Computed values

Crystal  Space group  Functional  Energy relative to the P4/nmm structure [meV/atom]
CsCl-type ruthenium monosilicide  Pm-3m  RPA@r2SCAN  -160.7